Computed values

When Tl₃SbF₆ [R3] is calculated with HSE06, the volume is 21.3 Å³ per atom.

We ran r2SCAN on LiAgCu4Ga2S8 [Amm2] (at 15 GPa) and found that its density is 4.906 g/cm³, its mean distance to the nearest neighbour is 2.184 Å, its shortest distance from Cu to its first shell of neighbours is 2.160 Å, its longest distance from Cu to its first shell of neighbours is 2.176 Å and its change in volume is -14.30 %.

When Sn₆AuCu [R-3] is calculated with SevenNet-0 (machine-learned potential), the energy of formation is -0.06 eV per atom.

We ran HSE06+D3(BJ) on ScMg₂As₂ [P-3m1] (-1% biaxial strain in the (10-10) plane) and found that its volume is 19.4 Å³ per atom.